We ran DFT (r2SCAN) on ScY2AlGaN5 (#8) and found that its average Y-site bond length (4 nearest neighbors) is 2.277 Å.
We ran DFT (PBEsol) on Y2ZnSnN4 (#6) and found that its average Y-site bond length (4 nearest neighbors) is 2.279 Å.